## Sr6AsN2I3 (C2/m)
r2SCAN+rVV10 shifted to the HSE06 gap results
theoretical absorption onset energy minus bandgap: 0.14 eV
lowest photon energy with direct absorption coefficient α_dir ≥ 10 μm⁻¹: 3.13 eV
direct-transition absorption coefficient α(589 nm): 0.00 per μm
ideal solar cell efficiency for a 0.5 μm thick absorber with direct absorption only: 9.3 %

## C6H8CdI2N4 (C2/c)
r2SCAN+rVV10 results
energy above hull (E_hull): 221 meV per atom
E_coh per atom: 4.32 eV per atom
density ρ: 2.95 g/cm³
heat of formation with spin-orbit effects included: -0.108 eV per atom